Computed values

We ran PBEsol+DMFT on a v_O^× center (next to 2 Ta) in Ba3FeTa2O9 (P-3m1) (supercell size: 30 atoms) and found that its maximum PM-phase persistent d-shell moment is 3.850 Bohr magnetons and its maximum equal-time d-shell moment is 3.875 Bohr magnetons. When MgMnSe2 (P-4m2) is calculated with PBEsol+DMFT, the maximum PM-phase persistent d-shell moment is 4.805 Bohr magnetons and the maximum equal-time d-shell moment is 4.825 Bohr magnetons.